DFT results

With HSE06 ΔSCF on r²SCAN+rVV10 geometries, we obtain for a Cu atom (in C5H12CuNO; bonded to O and N, and to 2 O of the surface) of the adsorbed product of the step O-H* + Cu(dmap)2 → O-Cu(dmap)* + Hdmap (dmap = 1-dimethylamino-2-propoxo) on α-cristobalite SiO2(101) with 4.9 Q³ silanols/nm² (adsorption density 0.61 nm⁻²) (remark: its lab check passed, but had no case like this; its calibration, in a metal, may not carry over; the product may have lower forms; about the mean of a spin-split line; less sure for a transition metal in a compound) a binding energy Eb of the copper 2p3/2 level with respect to the vacuum level of the surface without adsorbates (calibrated to one measured line) of 940.32 eV. With transition-state theory on RPBE, we obtain for a single Ru adatom on two layers of pseudomorphic Ag on Ru(0001) (remark: not checked against measurements; the adatom is metastable, as it's lower once it enters or rearranges the surface; the added element's arrangement is assumed; the prefactor is assumed, and may be tenfold off; only a scale, as the barrier is under 3 kT) an exchange rate per path with a surface atom at 25 °C of 6.2e+12 s⁻¹, an exchange rate per path with a surface atom at 100 °C of 7.8e+12 s⁻¹, an exchange rate per path with a surface atom at 250 °C of 1.1e+13 s⁻¹ and an exchange rate per path with a surface atom at 400 °C of 1.4e+13 s⁻¹. With r²SCAN on r²SCAN+rVV10 geometries, we obtain for 2H-MoS2 (P63/mmc) with Sb on 1% of the S sites (3.7×10²⁰ cm⁻³) (bulk layered crystal, periodic array of neutral dopants, at the undoped r2SCAN+rVV10 lattice) (remark: the same calculation in HSE06 missed its lab check) a SOC-induced change in optical effective mass (undoped host, rigid bands, same hole concentration) of 0.0 %. With HSE, we obtain for (V_N + F) near the interface of GaN(0001) with overlying Al2SiO5 (1.5 Å deep in GaN, interface 1, Ga-face (0001) GaN/Al2SiO5) (remark: one site in one model; the defect moves or rebonds away from this site; includes a wider rearrangement of the stack; not checked against measurements) a passivation reaction energy relative to F2 molecules, with the Fermi level at GaN midgap (negative if exothermic) of -2.23 eV and a reaction energy of passivation by HF with 1/2 H2 released (negative if exothermic), EF at mid-gap of GaN of 0.68 eV. Calculations on an O atom (bonded to 1 In and 3 Zn; 2.63 Å from the defect) at two interstitial H from a split H2 (charge 0; as one H on metal and a hydroxyl; the metals nearest to either H are Zn at 1.6 Å, Zn at 2.3 Å, Zn at 2.4 Å, Zn at 2.4 Å and Zn at 2.6 Å) in a-InZnO (In:Zn = 1:3) with LAK on r²SCAN geometries (remark: such values missed their lab check; a learned potential made the glass; the sign means little, as η is near 1) yield a ¹⁷O quadrupolar coupling constant C_Q of 1.78 MHz. With HSE, we obtain for a pair made of the N self-interstitial and substitutional Mn on the Ga site (N(i)–Mn(Ga)) in gallium(III) nitride (charge 0, spin 5/2, about C1 symmetry, nucleus: Ga with 4 N at 1.85 to 1.92 Å, 3.62 Å from the atom with the most spin) (remark: a state with opposed spins is lower; not HSE06's ground state; the isotropic part lacks core polarization) an isotropic hf interaction constant a of ⁶⁹Ga of -22.1 MHz and a dipolar hyperfine coupling T(⁶⁹Ga) (A∥ = A_iso + 2T) of -1.58 MHz. Calculations on interstitial Pt in zinc-blende BP (F-43m) with DD-RSH-CAM (remark: a lower state may be missing; this method missed its lab check on levels) yield a ZPL energy for electron capture by the +1 charge state of 1.54 eV. With DD-PBE0 on HSE06 geometries, we obtain for a pair made of substitutional Ge on the Zr site and substitutional Ge on the Zr site (Ge(Zr)–Ge(Zr)) in monoclinic zirconium oxide (charge +1, spin 1/2, about Ci symmetry, nucleus: Ge with 5 O at 1.82 to 1.96 Å, part of the defect, 1.85 Å from the atom with the most spin, mean of 2 alike) (remark: the sign means little, as η is near 1) a ⁷³Ge quadrupolar coupling constant of 23.5 MHz. With r²SCAN+rVV10, we obtain for a shorted capacitor of polar (Pca21) Hf0.5Zr0.5O2 (001) between Ti(0001) electrodes (8 cation planes thick, ordered alloy, hcp Ti strained to fit the film, abrupt single-domain model, polarization counted from cubic fluorite) (remark: not checked against measurements; the film became distorted at an interface) a mid-film out-of-plane polarization as a fraction of the bulk value of 92 %. With rev-vdW-DF2, we obtain for Ta(CH3)(NH) adsorbed on the N-terminated (10-11) surface of ε-TaN a N–H bond length in the adsorbate of 1.03 Å. Calculations on a regular Si-O bond near the interface of SiO2 on the polar faces of GaN (1.3 Å into the amorphous SiO2 from interface 1, the Ga face, (0001), of GaN against SiO2, total charge 0, reaction: among the atoms of Si-O + HCl, a step that breaks O-H and forms O-H) with HISS + transition-state theory with a kT/h prefactor (remark: one path at one site in one model; a more direct path may be much lower; not checked against measurements) yield a log10 of the forward rate constant (s⁻¹) from the ZPE-corrected barrier at 125 °C of 0.4, a log10 of the forward rate constant (s⁻¹) from the ZPE-corrected barrier at 400 °C of 5.7, a zero-point-corrected log10 of the reverse reaction rate in s⁻¹ at 125 °C of -3.0 and a zero-point-corrected log10 of the reverse reaction rate in s⁻¹ at 400 °C of 3.7. Calculations on the reaction Ga(CH3)3(g) → Ga(CH3)2* + CH3* (dissociative adsorption) at two atoms of one trimer (bare As and bare As) on clean InAs(111)B-2×2 (1.92 nm² cell) with HSE06-D3(BJ)//r²SCAN+rVV10 (remark: not checked against measurements; other bonds change too) yield a reaction energy from separated reactants to product of 0.01 eV. With transition-state theory with Eckart tunneling on PBE0-D3(BJ)//ωB97X-D3(BJ), we obtain for the gas-phase oxidative addition CuCp + H2O → CuHCp(OH) (remark: the same calculation in ωB97M-V missed its lab check on rates; may be far slower at low pressure) a common logarithm of the high-pressure limiting rate coefficient in cm³ molecule⁻¹ s⁻¹ at 100 °C of -23.2, a common logarithm of the high-pressure limiting rate coefficient in cm³ molecule⁻¹ s⁻¹ at 200 °C of -20.9, a common logarithm of the high-pressure limiting rate coefficient in cm³ molecule⁻¹ s⁻¹ at 300 °C of -19.4 and a common logarithm of the high-pressure limiting rate coefficient in cm³ molecule⁻¹ s⁻¹ at 400 °C of -18.3. Calculations on Ir(acac)3(ads) → Ir(CH3C(O)CC(CH3)O)(acac)2(ads) + H(ads) on Al-precovered Ir(111) (11.2 Al/nm²) (1.61 nm² cell, acac: acetylacetonate) with r²SCAN+rVV10//rev-vdW-DF2 (remark: the same calculation in rev-vdW-DF2 missed its lab check on clean surfaces' barriers; the surface itself rearranges; the layer rearranges into a higher form than its reference, and a lower one may exist; the search may have missed a lower arrangement of the layer) yield an energy barrier for the surface reaction from the adsorbed initial state of 1.41 eV. With optB88-vdW//rev-vdW-DF2, we obtain for the reaction Mo((CH3)3CN)2(N(CH3)2)2(g) + 2/3 Si3H8(g) → MoSi2(s) + 2 (CH3)3CNH2(g) + 2 CH3NCH2(g) + 5/3 H2(g) (remark: this method missed its lab check, putting depositions too far uphill) a reaction energy from total electronic energies of -0.33 eV, a ΔrG at 200 °C, pi = 1 bar for every gas of -2.80 eV, a ΔrG at 300 °C, pi = 1 bar for every gas of -3.29 eV and a ΔrG at 400 °C, pi = 1 bar for every gas of -3.79 eV. Calculations on N on O's site near the interface of amorphous HfO2 on amorphous InGa3Zn2O8 (0.6 Å into the amorphous InGa3Zn2O8 from interface 1, at a site bonded to 1 Ga + 1 Hf + 1 Zn) with r²SCAN (remark: one site in one model; a metastable level in HSE06; the glass itself may hold the carrier; the same calculation in HSE06 missed its lab check) yield an Et − Ev (0/-1), a-InGa3Zn2O8 of 1.62 eV.